Computed values

Crystal & Space group & Theory & Average volume per atom [Å^3/atom] \\
\hline
MnIrBe2 & Fm-3m & r2SCAN & 10.7 \\
YMn2Al2 & I4/mmm & r2SCAN & 19.1 \\
SrFeZnGeAs & P4/nmm & r2SCAN & 20.6 \\
Re2Si & Cmcm & r2SCAN & 13.6 \\
Li$_5$Cu$_3$Mn$_4$O$_{12}$ & C2/m & r2SCAN+U & 9.2 \\
BaPt$_5$In$_2$ & P-3m1 & r2SCAN & 21.3 \\
GaLaCa$_2$S$_5$ & Pnma & r2SCAN & 23.1 \\
FeSc2TaS6 & Cmc21 & r2SCAN+rVV10 & 19.5 \\
Cd$_3$Be$_2$O$_5$ & Pm & r2SCAN & 10.7 \\
SrBi$_3$ & Pm-3m & r2SCAN & 32.2 \\
Nb3In6Si & P-421m & r2SCAN & 21.9 \\
iron tetrafluoride & P2$_1$2$_1$2 & r2SCAN & 12.2 \\
Mn$_2$Ni$_2$GeSb & I-42d & r2SCAN & 15.8 \\
rock-salt lanthanum bismuthide & - & r2SCAN & 37.0 \\
FeSc$_2$GaO$_6$ & Ibca & r2SCAN+U & 11.1 \\
ordered ScVSn$_{0.25}$Ge$_{0.75}$ & Amm2 & r2SCAN & 17.8 \\
CoNiPd$_2$ & P-6m2 & r2SCAN & 13.1 \\
Sr$_2$ScO$_3$Cl & C2/m & r2SCAN+rVV10 & 16.6 \\
BaPbZr$_2$O$_6$ & Pmc2$_1$ & r2SCAN & 14.8 \\
CoFeSe$_3$ & R3c & r2SCAN+rVV10 & 16.7 \\
YPSe$_3$ & P-1 & r2SCAN+rVV10 & 24.9 \\
BaCrAs & P4/nmm & r2SCAN+rVV10 & 25.5 \\
RhGa$_3$P$_2$ & P3m1 & r2SCAN+rVV10 & 18.4 \\
Sc2Se3 & Fddd & r2SCAN & 24.3 \\
Mn$_2$Co$_4$AlSi & P4/mmm & r2SCAN & 11.1 \\
Mn$_3$Ir$_5$ & Cmmm & r2SCAN & 13.8 \\
CuHfO$_3$ & P2$_1$ & r2SCAN & 11.6 \\
SrTeSe$_2$ & Aea2 & r2SCAN+rVV10 & 30.1 \\
Cs$_4$(CN)I$_3$ & Cm & r2SCAN & 41.4 \\
PtAu$_2$MoO$_6$ & P2/c & r2SCAN & 15.0 \\
ordered Sc$_{0.25}$Ga$_{0.75}$N & P3m1 & r2SCAN & 12.1 \\
Li$_2$Co$_2$NiRh$_3$ & P-6m2 & PBEsol & 12.2 \\